DFT results

Compound; Symmetry; System; Functional; Remark; Result; experimental value
Cd4SnS5; I4/mmm; -; DFT (r2SCAN); -; theoretical bandgap energy 0.00 eV; -
rhombohedral WTa₂B₆; #166; -; PET-OMat-S (machine-learned potential); -; "elastic stiffness constant C44 182.2 GPa; Voigt-Reuss-Hill Poisson ratio ν_VRH 0.255; longitudinal sound velocity vl (polycrystalline) 6.489 km s⁻¹; S-wave velocity of the polycrystalline material 3.724 km s⁻¹; elastic Debye temperature θD 589.5 K"; -
tetragonal Al₂ZnSe₄; #111; ε_[110] = +1.5%, uniaxial; DFT (r2SCAN); -; "a-axis length 5.493 Å; length of lattice vector c 5.595 Å; volumetric mass density 4.282 g/cc; average nearest-neighbor distance 2.421 Å; shortest Zn–neighbor distance in the first coordination shell 2.461 Å; longest Zn–neighbour distance in the first coordination sphere 2.464 Å"; unstrained Al2ZnSe4 (I-4): density 4.37 g/cm³ (direct experimental density, not x-ray)
orthorhombic Mg₃BaO₄; #65; -; rev-vdW-DF2; -; cell volume per atom 12.5 Å³ per atom; -
orthorhombic Ga₃GeSe₂; #71; -; DFT-PBEsol; without LO-TO splitting; highest optical phonon frequency at Γ 182 cm^-1; -
tetragonal Sn₂ZnMgAs₄; #82; ε_biax = +1% in the (100) plane; DFT (r2SCAN); -; "length of lattice vector c 12.02 Å; volumetric mass density 4.874 g/cc; average nearest-neighbor distance 2.539 Å; shortest Zn–neighbor distance in the first coordination shell 2.489 Å; longest Zn–neighbour distance in the first coordination sphere 2.490 Å; strain perpendicular to the (100) plane -1.104 %"; -
ScAl2N3; I-4m2; -2.25% uniaxial strain along [100]; DFT-PBEsol; -; cell volume per atom 11.5 Å³ per atom; -
tetragonal InCuTiMg; #99; -; SG4; -; cell volume per atom 17.3 Å³ per atom; -
orthorhombic NaK₂IBr₂; #71; -; rev-vdW-DF2; doubtful: it includes the strain energy of another functional's geometry; formation energy -1.81 eV per atom; -
Sn6CSi3; R3m; -; hybrid DFT (HSE06); doubtful: this method may have relaxed the cell to another structure than the given one; cell volume per atom 26.4 Å³ per atom; -
SrCa2As2; P-3m1; +1.2% biaxial strain in the (0001) plane; DFT-PBEsol; -; "elastic strain energy 1.686 meV atom⁻¹; avg. in-plane stress (+ = tension) 0.754 GPa"; -
tetragonal LaBaS₂F; #129; ε_biax = -1% in the (100) plane; hybrid DFT (HSE06); without LO-TO splitting; highest optical phonon frequency at Γ 380 cm^-1; -
rhombohedral Sn₃Ni₂Cu₄Sb₃; #155; ε_biax = +3% in the (112̄0) plane; DFT (LDA); -; theoretical bandgap energy 0.00 eV; -
monoclinic SnPt₅; #12; -; PET-MAD-S 1.6 (machine-learned potential); -; maximum phonon frequency at Γ (simulation cell) 173.7 cm^-1; -
Hf3ZrZn2In2; I4mm; -; HISS; -; "mean density of states in a window of roughly ±0.4 eV centred on EF 0.597 states/eV per atom; formation energy referenced to the P4/mmm phases of Zr₂ZnIn and Hf₂ZnIn -4.753 meV atom⁻¹"; -
orthorhombic PdRb₂F₃Cl; #38; +4.5% shear, axes [001] and [010]; ωB97X; -; theoretical minimum direct energy gap 9.018 eV; -